SrTi<sub>4</sub>O<sub>8</sub> (space group #166), substitutional Y impurity at the Sr site (Y<sub>Sr</sub>), on 1 of 4 sublattice sites by DFT-r2SCAN -> density of states N(E) averaged over approximately E<sub>F</sub> ± 0.4 eV 0.536 states/eV per atom
Pd3Ni4Ge4 (space group Imm2), Sb substituting for Ge (9-fold site), 1 in 12 by v2-sregTM -> density of states N(E) averaged over approximately E<sub>F</sub> ± 0.4 eV 0.428 states/eV per atom